Calculated properties

r²SCAN gives a neutral Zn vacancy defect in Mg3ZnGa4 (space group P-1) (periodic cell with 32 atoms) a D(E) averaged from about 0.4 eV below to about 0.4 eV above EF of 0.330 states/eV per atom.

SOGGA gives a Ti3Ta(100) slab (space group Imm2) (t_film = 8.4 Å) a D(E) averaged from about 0.2 eV below to about 0.2 eV above EF of 1.559 states/eV per atom.

LDA gives a neutral S vacancy defect (next to 1 Hf and 2 Nb) in SnHfNb2S8 (space group P2/m) (24-atom host supercell, chemical potentials taken from the elemental phases) (remark: doubtful: it includes the strain energy of another functional's geometry) a formation energy of 2.77 eV.

r²SCAN gives an Au2In(101) slab (space group I4/mcm) (t_film = 13.6 Å) a work function Φ of 4.61 eV.

LDA gives WMoC (space group P-3m1) (remark: doubtful: it includes the strain energy of another functional's geometry) an E_form of -0.09 eV atom⁻¹.

r²SCAN predicts that In on the Si site (site 4 of 5) in SnSi9 (space group Cm) (1 of 45 replaced) has an a-axis lattice constant of 6.829 Å, a unit-cell parameter b of 19.71 Å, a c-axis length of 3.931 Å, an avg. dopant–NN distance (4 neighbors) of 2.584 Å and a relative change in volume per atom of 1.025 %.

PBEsol predicts that a neutral Nb vacancy defect in Nb2WMo (space group P4/mmm) (32-atom host supercell, chemical potentials taken from the elemental phases) has a formation energy of 4.90 eV.

r²SCAN gives a Sc2ZrAl5(100) slab (space group I4/mmm) (t_film = 6.1 Å) a mean nearest-neighbor separation of 2.871 Å, a film thickness (nucleus to nucleus) of 4.497 Å and a separation of the closest pair of atoms of 2.815 Å.